Relaxed structures from a DFT study of these cases:
- W on Zn's site with added H near the interface of amorphous Al2O3 on amorphous InGaZn4O7
- W on Zn's site near the interface of amorphous Al2O3 on amorphous InGaZn4O7

They can include metastable forms and reference structures, such as a clean host or a free molecule. Learned potentials proposed many of the starting structures, and made any amorphous part.

A periodic cell (Al52Ga11In11O155WZn43, charge +1, net moment 1 μB), relaxed in HSE06:
273
Lattice="11 0 0 0 11 0 0 0 25.5228" pbc="T T T"
Al 3.62 1.353 0.044
Zn 3.563 4.399 0.044
Zn 0.551 1.336 0.181
O 5.522 3.904 0.169
O 8.553 7.749 0.174
Al 10.692 4.582 0.344
Zn 2.213 6.992 0.406
Zn 10.512 7.911 0.398
Zn 5.089 8.649 0.372
Ga 6.649 0.507 0.505
O 7.006 9.738 0.567
In 7.571 5.822 0.657
O 3.21 8.853 0.795
Zn 8.618 2.32 1.411
O 2.982 5.605 1.436
O 6.02 7.196 1.419
O 3.943 1.876 1.703
O 10.423 1.566 1.818
O 6.861 1.382 2.11
O 7.77 4.01 2.069
O 10.856 4.476 2.136
O 0.877 7.588 2.061
In 7.735 8.452 2.098
In 5.716 3.209 2.241
Zn 4.449 6.536 2.354
Zn 1.359 5.692 2.597
O 8.715 6.628 2.607
Zn 2.336 8.896 2.635
Zn 10.701 10.895 2.769
O 9.509 9.377 2.9
Ga 3.023 0.957 3.037
O 1.653 10.685 3.03
Zn 0.325 2.781 3.152
O 4.873 4.886 3.281
Zn 10.436 7.67 3.454
In 8.956 4.825 3.649
O 3.774 7.894 3.627
O 6.916 9.583 3.605
O 4.368 0.02 3.846
Zn 6.263 0.638 3.834
O 2.156 2.436 3.817
O 5.474 2.559 4.355
Zn 5.249 8.957 4.418
O 1.96 5.408 4.469
In 3.474 3.834 4.582
Ga 8.598 10.004 4.55
O 10.192 3.345 4.707
O 10.217 0.144 4.755
Zn 5.7 5.752 4.808
O 0.902 8.323 4.765
O 10.006 6.217 5.059
Zn 2.583 7.278 5.072
O 7.54 5.057 5.247
Zn 0.928 10.263 5.206
O 7.616 0.412 5.333
O 6.261 7.388 5.566
Zn 4.183 0.476 5.729
O 8.889 8.564 5.664
Zn 9.357 1.583 5.823
In 0.412 4.757 5.777
Ga 8.034 6.866 5.872
O 4.603 4.665 6.084
O 2.334 0.214 6.208
In 6.368 3.262 6.156
O 5.026 9.752 6.177
In 10.701 7.808 6.473
O 1.791 3.548 6.803
O 3.159 7.699 6.874
Zn 6.538 10.844 6.876
Zn 1.436 1.65 7.001
O 5.26 1.494 7.053
O 8.109 2.47 7.061
Zn 5.192 8.142 7.206
O 0.619 9.428 7.278
Zn 2.642 9.575 7.435
O 10.612 1.478 7.539
O 0.559 6.13 7.471
O 8.675 6.935 7.68
Zn 4.664 5.13 7.984
O 6.245 4.07 8.192
Zn 2.316 6.714 8.288
Zn 9.606 2.894 8.415
Zn 10.832 10.739 8.414
O 5.579 6.803 8.529
O 6.689 9.762 8.464
Zn 4.073 1.126 8.605
Zn 6.9 2.308 8.685
Ga 1.959 3.738 8.665
Zn 7.297 5.665 8.787
O 3.791 10.227 8.862
Zn 10.317 5.741 9.018
In 8.213 8.541 8.988
O 2.407 2.013 9.119
O 8.819 4.535 9.244
O 3.16 5.001 9.219
O 0.375 3.988 9.509
O 9.4 10.102 9.612
O 5.599 1.423 9.868
O 1.073 10.557 9.91
O 8.507 2.081 9.964
O 2.491 7.563 9.965
Zn 5.806 10.362 10.156
O 10.529 7.051 10.431
O 7.567 7.168 10.39
Zn 5.54 7.43 10.356
In 2.856 9.541 10.616
Ga 8.719 0.475 10.816
In 1.385 1.306 10.928
Ga 8.488 3.707 10.946
Ga 1.189 7.186 11.182
Zn 10.698 9.714 11.196
Ga 5.57 2.456 11.347
O 6.729 3.902 11.342
Zn 3.578 5.187 11.278
O 4.826 9.025 11.285
Zn 0.45 4.404 11.435
O 7.285 10.616 11.438
O 10.306 0.693 11.722
Zn 8.976 7.082 11.749
O 2.877 0.22 11.907
O 9.607 4.792 11.882
O 5.035 6.307 11.871
O 1.22 8.782 12.047
O 4.178 3.46 12.087
O 1.802 5.694 12.146
O 0.856 2.744 12.289
O 9.432 8.852 12.619
Zn 6.54 5.381 12.672
O 5.288 1.329 12.816
O 8.405 2.228 12.969
Zn 4.776 7.918 13.002
Zn 7.713 9.701 13.047
Ga 10.208 2.038 13.199
Al 3.863 0.365 13.297
O 8.068 6.354 13.55
Zn 0.067 8.641 13.671
Zn 9.678 5.291 13.791
O 3.063 7.488 13.911
W 4.668 3.057 13.958
Al 2.063 6.012 14.044
O 6.432 8.487 14.096
Zn 1.635 2.689 14.198
O 0.223 6.707 14.157
O 3.341 1.675 14.344
Ga 7.072 2.006 14.284
O 2.919 4.368 14.288
O 5.825 4.59 14.292
O 0.292 1.176 14.356
O 10.514 3.715 14.423
O 4.189 9.953 14.36
O 7.207 10.857 14.659
Al 7.619 7.402 14.949
O 1.278 9.607 14.889
Al 2.868 8.844 15.005
Al 5.783 9.887 15.285
Al 0.401 10.997 15.581
O 9.108 7.861 15.816
O 8.034 1.885 15.939
O 1.726 5.903 15.895
Al 5.909 4.979 16.043
Al 0.157 6.76 15.982
O 9.751 10.412 15.992
Al 8.187 0.186 16.122
O 4.611 3.245 16.056
Al 10.819 3.863 16.132
O 4.311 5.752 16.13
Al 2.981 4.472 16.172
O 6.797 6.53 16.206
O 1.532 3.254 16.251
O 5.335 0.213 16.584
O 10.092 5.484 16.559
O 3.184 8.363 16.649
O 6.358 8.976 16.703
O 7.409 4.259 16.911
Al 9.776 8.96 17.005
O 0.926 0.579 17.067
Al 4.882 1.837 17.123
O 0.363 8.173 17.08
O 9.937 3.013 17.314
Al 8.031 2.659 17.548
Al 3.565 6.498 17.542
Al 1.636 2.031 17.556
Al 8.592 5.403 17.564
Al 6.437 7.522 17.81
O 7.742 10.94 17.816
O 3.318 1.577 17.939
Al 1.927 8.641 17.884
O 3.068 4.725 17.966
Al 6.074 10.277 18.015
O 6.198 2.433 18.196
O 5.078 6.573 18.499
O 7.809 6.645 18.555
O 2.427 7.19 18.682
O 9.536 9.44 18.692
O 2.242 10.057 18.844
O 1.134 2.948 18.968
O 8.83 1.909 19.063
Al 10.234 3.104 19.134
O 9.146 4.589 19.118
O 5.959 8.846 19.091
Al 8.956 0.15 19.267
O 5.11 0.188 19.34
Al 3.346 0.377 19.257
Al 2.522 4.186 19.536
Al 5.765 3.121 19.744
O 3.97 3.117 20.126
O 6.476 4.715 20.086
O 1.14 5.303 20.098
Al 5.211 5.941 20.137
Al 10.027 8.52 20.093
Al 8.182 5.656 20.172
O 0.754 8.429 20.154
O 10.688 0.269 20.28
Al 2.03 6.964 20.38
Al 1.198 10.167 20.434
O 9.339 7.018 20.484
Al 5.045 8.652 20.595
O 7.777 10.823 20.586
O 3.582 5.582 20.662
O 2.462 0.44 20.795
Al 6.127 0.361 20.89
O 10.537 3.043 20.962
O 3.324 8.335 21.006
O 5.937 2.088 21.164
O 5.874 7.179 21.217
Al 0.575 4.373 21.451
Al 10.757 1.439 21.686
O 9.543 9.203 21.669
O 5.304 10.003 21.667
Al 4.285 2.635 21.862
O 2.193 3.771 22.05
O 8.384 5.566 22.039
O 1.844 6.645 22.166
Al 9.04 7.308 22.211
Al 8.424 10.498 22.25
O 0.966 10.088 22.365
O 9.25 1.14 22.545
Al 3.291 5.336 22.53
Al 2.364 0.329 22.589
O 3.978 1.151 22.775
O 4.724 4.087 22.827
Al 2.993 8.07 22.777
O 1.081 1.626 22.942
O 6.847 0.332 23.002
O 10.787 4.824 22.98
O 7.643 7.95 23.019
Al 5.986 7.228 23.102
O 4.225 6.824 23.178
O 10.451 7.504 23.289
O 7.562 3.391 23.405
Al 8.959 4.596 23.354
Al 10.632 9.322 23.374
Al 5.074 10.574 23.394
O 3.267 9.853 23.498
Al 7.905 1.673 23.555
Al 0.829 6.358 23.674
Al 1.657 3.269 23.78
O 8.977 9.954 23.911
Al 6.05 4.226 24.006
O 2.282 5.09 24.097
O 5.758 8.873 24.092
O 6.553 5.884 24.216
O 1.951 7.871 24.242
Al 7.706 8.899 24.558
O 3.032 2.74 24.758
Al 2.131 9.578 25.018
O 5.051 0.419 25.091
O 0.405 3.168 25.106
O 9.076 4.734 25.138
O 0.308 9.549 25.084
O 8.012 1.489 25.278
O 0.338 6.148 25.425
O 2.178 0.328 25.507

A periodic cell (Al52Ga11In11O155WZn43, charge +1, net moment 1 μB), relaxed in HSE06:
273
Lattice="11 0 0 0 11 0 0 0 25.5228" pbc="T T T"
Al 3.621 1.353 0.043
Zn 3.563 4.4 0.042
Zn 0.551 1.336 0.178
O 5.522 3.904 0.167
O 8.553 7.748 0.172
Al 10.692 4.582 0.342
Zn 2.214 6.992 0.403
Zn 10.511 7.911 0.395
Zn 5.089 8.649 0.37
Ga 6.649 0.507 0.503
O 7.006 9.738 0.565
In 7.57 5.822 0.655
O 3.21 8.853 0.793
Zn 8.618 2.321 1.409
O 2.982 5.605 1.434
O 6.021 7.196 1.418
O 3.943 1.876 1.702
O 10.424 1.566 1.816
O 6.861 1.382 2.108
O 7.771 4.01 2.067
O 10.856 4.476 2.134
O 0.877 7.588 2.059
In 7.735 8.452 2.095
In 5.716 3.209 2.239
Zn 4.449 6.537 2.353
Zn 1.359 5.693 2.595
O 8.716 6.629 2.607
Zn 2.336 8.896 2.632
Zn 10.701 10.896 2.767
O 9.509 9.378 2.898
Ga 3.023 0.957 3.036
O 1.653 10.685 3.028
Zn 0.326 2.781 3.15
O 4.873 4.886 3.279
Zn 10.435 7.67 3.452
In 8.956 4.825 3.647
O 3.774 7.894 3.625
O 6.916 9.583 3.603
O 4.368 0.021 3.845
Zn 6.263 0.639 3.832
O 2.156 2.436 3.816
O 5.474 2.56 4.353
Zn 5.25 8.956 4.416
O 1.96 5.408 4.467
Ga 8.598 10.005 4.548
In 3.475 3.834 4.58
O 10.192 3.345 4.705
O 10.217 0.144 4.752
Zn 5.7 5.753 4.806
O 0.901 8.323 4.764
O 10.006 6.216 5.058
Zn 2.583 7.278 5.071
O 7.54 5.058 5.245
Zn 0.928 10.263 5.205
O 7.616 0.413 5.331
O 6.261 7.388 5.565
Zn 4.183 0.476 5.728
O 8.889 8.564 5.66
Zn 9.358 1.583 5.821
In 0.413 4.757 5.775
Ga 8.034 6.866 5.871
O 4.603 4.665 6.082
O 2.334 0.214 6.206
In 6.368 3.262 6.154
O 5.027 9.752 6.175
In 10.701 7.808 6.472
O 1.792 3.548 6.801
O 3.159 7.699 6.872
Zn 6.539 10.844 6.875
Zn 1.437 1.65 7
O 5.26 1.495 7.051
O 8.109 2.47 7.059
Zn 5.192 8.144 7.205
O 0.618 9.428 7.276
Zn 2.641 9.575 7.434
O 10.612 1.478 7.536
O 0.56 6.131 7.469
O 8.677 6.936 7.678
Zn 4.664 5.131 7.982
O 6.245 4.071 8.191
Zn 2.317 6.714 8.286
Zn 9.606 2.894 8.412
Zn 10.832 10.739 8.412
O 5.579 6.804 8.527
O 6.688 9.76 8.461
Zn 4.073 1.126 8.603
Zn 6.9 2.309 8.684
Ga 1.96 3.738 8.664
Zn 7.298 5.666 8.784
O 3.791 10.226 8.859
Zn 10.319 5.741 9.016
In 8.214 8.541 8.988
O 2.407 2.013 9.117
O 8.82 4.536 9.24
O 3.16 5.002 9.217
O 0.376 3.988 9.508
O 9.4 10.104 9.611
O 5.6 1.422 9.866
O 1.073 10.558 9.908
O 8.507 2.081 9.961
O 2.491 7.564 9.963
Zn 5.806 10.361 10.154
O 10.528 7.051 10.43
O 7.567 7.167 10.387
Zn 5.541 7.429 10.355
In 2.856 9.541 10.614
Ga 8.719 0.476 10.815
In 1.385 1.307 10.927
Ga 8.488 3.709 10.942
Ga 1.189 7.186 11.18
Zn 10.698 9.715 11.194
Ga 5.571 2.455 11.345
O 6.731 3.901 11.341
Zn 3.579 5.187 11.278
O 4.826 9.025 11.282
Zn 0.451 4.405 11.434
O 7.286 10.615 11.435
O 10.307 0.694 11.72
Zn 8.976 7.083 11.748
O 2.878 0.22 11.905
O 9.607 4.792 11.88
O 5.036 6.307 11.87
O 1.22 8.782 12.045
O 4.18 3.46 12.086
O 1.803 5.695 12.144
O 0.857 2.744 12.288
O 9.433 8.852 12.617
Zn 6.541 5.38 12.671
O 5.289 1.327 12.813
O 8.405 2.224 12.968
Zn 4.777 7.918 13
Zn 7.714 9.702 13.046
Ga 10.208 2.038 13.198
Al 3.864 0.364 13.295
O 8.069 6.354 13.548
Zn 0.067 8.641 13.67
Zn 9.679 5.291 13.789
O 3.063 7.488 13.908
W 4.668 3.055 13.957
Al 2.064 6.012 14.043
O 6.433 8.487 14.094
Zn 1.636 2.689 14.196
O 0.223 6.706 14.155
O 3.341 1.674 14.342
Ga 7.071 2.005 14.283
O 2.919 4.368 14.286
O 5.827 4.589 14.291
O 0.293 1.176 14.354
O 10.513 3.715 14.421
O 4.189 9.952 14.358
O 7.207 10.857 14.658
Al 7.619 7.402 14.947
O 1.278 9.607 14.887
Al 2.869 8.844 15.003
Al 5.783 9.886 15.283
Al 0.401 10.997 15.579
O 9.108 7.862 15.814
O 8.034 1.885 15.938
O 1.728 5.904 15.894
Al 5.91 4.98 16.041
Al 0.159 6.76 15.98
O 9.751 10.412 15.991
Al 8.187 0.185 16.121
O 4.609 3.245 16.054
Al 10.819 3.862 16.13
O 4.312 5.752 16.128
O 1.532 3.254 16.249
Al 2.982 4.471 16.17
O 6.798 6.531 16.204
O 5.335 0.213 16.582
O 10.092 5.484 16.557
O 3.185 8.363 16.647
O 6.358 8.976 16.701
O 7.409 4.259 16.909
Al 9.777 8.96 17.003
O 0.926 0.579 17.065
Al 4.882 1.837 17.122
O 0.364 8.173 17.078
O 9.937 3.012 17.312
Al 8.031 2.659 17.547
Al 3.565 6.497 17.54
Al 1.636 2.031 17.555
Al 8.592 5.403 17.563
Al 6.437 7.522 17.808
O 7.742 10.939 17.814
O 3.318 1.577 17.938
Al 1.927 8.641 17.882
O 3.068 4.725 17.964
Al 6.074 10.276 18.013
O 6.197 2.433 18.194
O 5.078 6.573 18.497
O 7.809 6.645 18.553
O 2.428 7.19 18.68
O 9.536 9.44 18.69
O 2.242 10.057 18.842
O 1.134 2.948 18.967
O 8.83 1.909 19.061
Al 10.234 3.104 19.132
O 9.147 4.589 19.116
O 5.96 8.846 19.09
Al 8.957 0.149 19.265
O 5.11 0.188 19.338
Al 3.346 0.377 19.255
Al 2.522 4.186 19.534
Al 5.765 3.121 19.742
O 3.97 3.116 20.124
O 6.476 4.715 20.084
O 1.14 5.303 20.096
Al 5.211 5.941 20.135
Al 10.028 8.519 20.091
Al 8.182 5.655 20.17
O 0.754 8.429 20.153
O 10.688 0.269 20.279
Al 2.03 6.964 20.378
Al 1.198 10.167 20.432
O 9.339 7.017 20.482
Al 5.045 8.652 20.594
O 7.778 10.822 20.584
O 3.582 5.582 20.66
O 2.462 0.44 20.793
Al 6.127 0.361 20.887
O 10.537 3.043 20.96
O 3.324 8.335 21.004
O 5.937 2.087 21.162
O 5.874 7.179 21.215
Al 0.575 4.372 21.449
Al 10.757 1.439 21.684
O 9.543 9.202 21.667
O 5.304 10.003 21.665
Al 4.285 2.634 21.86
O 2.193 3.771 22.048
O 8.384 5.566 22.038
O 1.844 6.644 22.164
Al 9.04 7.308 22.209
Al 8.424 10.497 22.248
O 0.966 10.087 22.363
O 9.25 1.139 22.544
Al 3.291 5.336 22.528
Al 2.364 0.329 22.587
O 3.978 1.151 22.774
O 4.724 4.087 22.826
Al 2.993 8.07 22.775
O 1.081 1.626 22.941
O 6.848 0.332 23.001
O 10.787 4.824 22.978
O 7.643 7.949 23.017
Al 5.986 7.228 23.1
O 4.225 6.824 23.177
O 10.451 7.504 23.287
O 7.562 3.391 23.403
Al 8.959 4.595 23.352
Al 10.632 9.322 23.372
Al 5.074 10.574 23.392
O 3.267 9.853 23.497
Al 7.905 1.673 23.552
Al 0.83 6.358 23.672
Al 1.657 3.269 23.778
O 8.977 9.954 23.91
Al 6.05 4.226 24.004
O 2.282 5.09 24.095
O 5.758 8.873 24.09
O 6.553 5.883 24.215
O 1.951 7.871 24.24
Al 7.706 8.899 24.556
O 3.032 2.74 24.757
Al 2.131 9.578 25.016
O 5.051 0.418 25.09
O 0.405 3.168 25.104
O 9.076 4.734 25.137
O 0.308 9.549 25.082
O 8.012 1.489 25.276
O 0.338 6.148 25.424
O 2.179 0.328 25.506

A periodic cell (Al52Ga11In11O155WZn43, charge +2, net moment 2 μB), relaxed in HSE06:
273
Lattice="11 0 0 0 11 0 0 0 25.5228" pbc="T T T"
Al 3.616 1.353 0.027
Zn 3.562 4.4 0.024
Zn 0.56 1.355 0.153
O 5.515 3.907 0.161
O 8.559 7.766 0.174
Al 10.698 4.601 0.345
Zn 2.259 6.963 0.35
Zn 10.523 7.914 0.399
Zn 5.096 8.638 0.363
Ga 6.655 0.507 0.468
O 7.002 9.737 0.573
In 7.575 5.844 0.652
O 3.209 8.838 0.769
Zn 8.618 2.325 1.384
O 3.007 5.607 1.437
O 6.02 7.207 1.439
O 3.933 1.876 1.69
O 10.435 1.583 1.81
O 6.864 1.375 2.078
O 7.761 4.001 2.06
O 10.867 4.49 2.143
O 0.875 7.599 2.114
In 7.748 8.467 2.106
In 5.703 3.204 2.21
Zn 4.471 6.514 2.384
Zn 1.381 5.712 2.585
O 8.691 6.624 2.585
Zn 2.373 8.892 2.589
Zn 10.691 10.912 2.74
O 9.521 9.388 2.939
Ga 3.043 0.961 3.035
O 1.659 10.677 3.036
Zn 0.338 2.792 3.155
O 4.878 4.875 3.353
Zn 10.456 7.692 3.512
In 8.954 4.829 3.621
O 3.785 7.894 3.631
O 6.945 9.587 3.651
Zn 6.267 0.561 3.753
O 4.362 10.964 3.821
O 2.167 2.419 3.855
O 5.433 2.471 4.265
Zn 5.275 8.907 4.428
O 1.987 5.431 4.477
In 3.47 3.839 4.645
Ga 8.646 10.042 4.585
O 10.213 3.372 4.722
O 10.27 0.184 4.769
Zn 5.782 5.696 4.858
O 0.898 8.355 4.877
O 9.935 6.285 5.049
Zn 2.592 7.314 5.085
Zn 1.03 10.304 5.06
O 7.651 0.48 5.348
O 7.575 4.943 5.263
O 6.36 7.328 5.609
Zn 4.228 0.43 5.705
In 0.392 4.835 5.748
O 8.902 8.648 5.752
Zn 9.394 1.611 5.88
Ga 8.147 6.851 5.911
In 6.462 3.071 5.955
O 2.362 0.205 6.186
O 4.785 4.471 6.165
O 5.059 9.71 6.182
In 10.71 7.942 6.605
O 1.812 3.558 6.709
Zn 1.381 1.68 6.774
O 3.255 7.684 6.868
Zn 6.607 10.74 6.866
O 5.368 1.45 7.004
O 8.098 2.581 7.13
Zn 5.305 8.097 7.243
O 0.564 6.145 7.421
Zn 2.724 9.559 7.428
O 10.64 1.502 7.552
O 0.744 9.392 7.571
O 8.838 6.968 7.706
Zn 4.655 5.063 7.991
Zn 2.283 6.78 8.253
O 6.691 9.632 8.45
Zn 4.184 1.137 8.553
Zn 9.701 2.897 8.567
Ga 1.932 3.781 8.568
O 5.615 6.687 8.554
Zn 10.997 10.832 8.578
Zn 6.961 2.221 8.658
Zn 10.183 5.763 8.912
O 3.794 10.268 8.895
O 5.857 3.896 9.008
O 2.641 2.18 9.11
O 3.064 5.1 9.137
In 8.277 8.5 9.076
Zn 7.152 5.537 9.159
O 8.735 4.497 9.335
O 0.332 3.988 9.417
O 9.443 10.124 9.622
O 5.65 1.403 9.914
O 2.447 7.61 9.948
O 8.544 2.057 10.049
Zn 5.677 10.316 10.134
O 1.116 10.882 10.199
O 10.455 7.122 10.277
O 7.522 7.126 10.443
Zn 5.509 7.362 10.393
Ga 5.399 3.082 10.664
In 2.821 9.569 10.654
Ga 8.539 0.371 10.765
In 2.019 1.563 11.004
Ga 8.482 3.657 11.137
Ga 1.075 7.246 11.091
Zn 3.421 5.338 11.181
O 4.755 8.899 11.252
Zn 10.708 9.84 11.297
Zn 0.402 4.402 11.373
O 7.167 10.418 11.386
O 6.743 3.987 11.53
Zn 8.997 6.97 11.729
O 3.432 0.286 11.786
O 3.943 3.438 11.754
O 9.616 4.941 11.869
O 4.977 6.211 11.968
O 1.193 8.809 12.03
O 9.811 0.366 12.072
O 0.706 2.647 12.148
O 1.681 5.766 12.094
O 9.422 8.661 12.647
Zn 6.525 5.411 12.82
O 8.515 2.592 12.925
Zn 4.767 7.923 12.999
Zn 7.778 9.637 13.029
Ga 10.188 1.843 13.057
Al 4.14 0.501 13.35
O 5.569 1.616 13.449
O 8.033 6.279 13.668
Zn 0.042 8.626 13.702
W 4.324 3.257 13.81
Zn 9.704 5.323 13.822
O 3.043 7.556 13.893
O 3.101 1.776 13.988
Ga 7.166 2.304 14.134
Al 2.013 6.118 14.053
O 6.385 8.419 14.093
Zn 1.402 2.782 14.213
O 2.749 4.46 14.204
O 0.26 6.728 14.268
O 0.167 1.237 14.416
O 6.151 4.039 14.38
O 4.231 10.031 14.356
O 10.633 3.841 14.468
O 7.275 10.715 14.624
O 1.274 9.666 14.837
Al 7.617 7.425 14.986
Al 2.879 8.937 14.969
Al 5.829 9.846 15.267
Al 0.38 0.01 15.58
O 7.85 1.924 15.814
O 4.357 3.045 15.904
O 9.096 7.861 15.856
Al 8.162 0.211 16.04
Al 6.031 4.925 16.038
O 4.391 5.585 16.041
O 1.878 5.999 15.989
O 9.739 10.443 15.998
Al 0.253 6.757 16.089
Al 10.796 3.859 16.19
Al 2.99 4.386 16.169
O 6.776 6.515 16.192
O 1.508 3.259 16.275
O 5.336 0.185 16.559
O 3.216 8.403 16.597
O 10.182 5.493 16.682
O 6.433 8.972 16.7
O 7.472 4.261 16.939
Al 9.77 8.985 17.002
O 0.939 0.568 17.059
Al 4.809 1.792 17.076
O 0.384 8.237 17.079
O 9.858 2.952 17.289
Al 3.527 6.462 17.414
Al 7.976 2.61 17.528
Al 1.626 2.018 17.575
Al 8.645 5.402 17.623
O 7.741 0.056 17.764
Al 6.43 7.515 17.798
O 3.104 4.688 17.944
Al 1.974 8.662 17.86
O 3.295 1.559 17.964
Al 6.098 10.289 17.996
O 6.119 2.476 18.11
O 5.043 6.571 18.416
O 7.791 6.633 18.556
O 2.434 7.178 18.623
O 9.491 9.458 18.684
O 2.267 10.055 18.848
O 1.089 2.965 18.947
O 8.765 1.942 19.096
Al 10.195 3.096 19.147
O 5.951 8.85 19.064
O 9.172 4.605 19.16
O 5.132 0.202 19.327
Al 8.947 0.175 19.257
Al 3.364 0.37 19.276
Al 2.519 4.198 19.52
Al 5.73 3.124 19.7
O 6.45 4.716 20.046
O 3.946 3.111 20.121
O 1.136 5.312 20.072
Al 5.191 5.954 20.068
O 0.744 8.435 20.129
Al 10.013 8.532 20.078
Al 8.157 5.662 20.186
O 10.684 0.285 20.255
Al 2.031 6.97 20.335
Al 1.194 10.169 20.42
O 9.317 7.033 20.476
O 3.574 5.586 20.628
Al 5.043 8.658 20.573
O 7.773 10.816 20.568
O 2.453 0.446 20.793
Al 6.133 0.37 20.89
O 10.534 3.045 20.968
O 3.318 8.341 20.973
O 5.937 2.103 21.128
O 5.867 7.173 21.176
Al 0.565 4.391 21.431
Al 10.761 1.439 21.681
O 9.547 9.212 21.663
O 5.298 10.005 21.651
Al 4.298 2.64 21.85
O 2.178 3.793 22.042
O 8.371 5.577 22.042
O 1.838 6.653 22.137
Al 9.036 7.319 22.203
Al 8.42 10.5 22.236
O 0.954 10.101 22.355
O 9.248 1.139 22.529
Al 3.287 5.347 22.503
Al 2.361 0.338 22.581
Al 2.983 8.078 22.743
O 3.981 1.158 22.762
O 4.72 4.095 22.819
O 1.08 1.633 22.945
O 6.839 0.349 22.973
O 10.785 4.843 22.97
O 7.635 7.959 23.003
O 4.221 6.838 23.148
Al 5.982 7.233 23.075
O 10.441 7.512 23.288
O 7.564 3.405 23.403
Al 8.962 4.608 23.351
Al 10.623 9.33 23.366
Al 5.066 10.576 23.377
Al 7.906 1.684 23.53
O 3.26 9.86 23.481
Al 0.825 6.372 23.654
Al 1.653 3.285 23.764
O 8.965 9.962 23.903
Al 6.049 4.239 23.996
O 2.289 5.11 24.089
O 5.758 8.882 24.084
O 6.54 5.9 24.218
O 1.947 7.878 24.216
Al 7.702 8.9 24.55
O 3.02 2.742 24.75
Al 2.126 9.577 24.997
O 5.049 0.423 25.075
O 0.405 3.189 25.099
O 9.083 4.754 25.138
O 0.304 9.55 25.08
O 8.021 1.489 25.253
O 0.358 6.164 25.43
O 2.177 0.323 25.509
